Calculated properties

Pd2Si [P-62m], He trapped at a vacancy of Si, the lowest of the inequivalent Si sites, He next to 9 Pd by r2SCAN meta-GGA -> vibrational energy ħω of He in the fixed host (lowest of three modes) 33 meV, vibrational energy ħω of He in the fixed host (middle of three modes) 46 meV, vibrational energy ħω of He in the fixed host (highest of three modes) 46 meV